Simulation summary

[DFT (PBEsol)] Sr2H3F [Pn-3m]: ε_s = 9
[DFT (PBEsol)] LaTeO3F [P-1], uniaxial strain ε = -0.5% along [100]: ε_s = 9